Simulation summary

crystal; symmetry; case; theory; remark; result
HfSiO4; I41/amd; N on O's site next to P on Si's site, in its lowest form at each charge; DFT (r2SCAN); "the supercell may bias an open shell's anisotropy; not checked against measurements"; "lowest principal value of the defect elastic dipole, q = +1, Fermi energy at the valence-band maximum (expansion positive) -2.6 eV; intermediate principal value of the elastic dipole tensor (positive = expansive) for charge state +1, Fermi level at the VBM -0.1 eV; largest eigenvalue of the defect force-dipole tensor at charge +1, with the Fermi level at the valence band edge (positive when the defect expands the lattice) 2.9 eV"
ferroelectric orthorhombic HfO2; -; Mg-Sc pair (Mg_Hf–Sc_Hf), most stable configuration of each charge state; hybrid DFT (HSE06); not checked against measurements; "lowest principal value of the defect elastic dipole, q = -1, Fermi energy at the valence-band maximum (expansion positive) -5.5 eV; intermediate principal value of the elastic dipole tensor (positive = expansive) for charge state -1, Fermi level at the VBM 6.0 eV; largest eigenvalue of the defect force-dipole tensor at charge -1, with the Fermi level at the valence band edge (positive when the defect expands the lattice) 10.3 eV"
4H-SiC; P63mc, No. 186; F-Ti pair (F_C–Ti_Si), most stable configuration of each charge state; hybrid DFT (HSE06); not checked against measurements; "lowest principal value of the defect elastic dipole, q = +3, Fermi energy at the valence-band maximum (expansion positive) 0.1 eV; intermediate principal value of the elastic dipole tensor (positive = expansive) for charge state +3, Fermi level at the VBM 15.9 eV; largest eigenvalue of the defect force-dipole tensor at charge +3, with the Fermi level at the valence band edge (positive when the defect expands the lattice) 18.5 eV"
sapphire (Al2O3); -; Ca-H pair (Ca_Al–H_i), most stable configuration of each charge state; hybrid DFT (HSE06); "the supercell may bias an open shell's anisotropy; not checked against measurements"; "lowest principal value of the defect elastic dipole, q = +2, Fermi energy at the valence-band maximum (expansion positive) 16.1 eV; intermediate principal value of the elastic dipole tensor (positive = expansive) for charge state +2, Fermi level at the VBM 24.5 eV; largest eigenvalue of the defect force-dipole tensor at charge +2, with the Fermi level at the valence band edge (positive when the defect expands the lattice) 40.3 eV"